Simulation summary

As3 In5 S3 (Cm), neutral V_In defect, indium-rich environment by r2SCAN+rVV10 => defect formation enthalpy ΔH_f 2.72 eV
Cu3 O1 P1 Se3 (Cm) by an optimally tuned hybrid (PBE-based) => tuned fraction of short-range exact exchange 27.1 %, mean-square spread of the Wannier orbital chosen for optimal tuning 2.93 Å²